Computed values

Compound, Space group, Method, Remark, Alloy formation enthalpy from the I-42d parent compounds SiGe3 and PbGe3 [meV per atom]
PbSiGe6, I-4, DFT (LDA), doubtful: it includes the strain energy of another functional's geometry, 20.55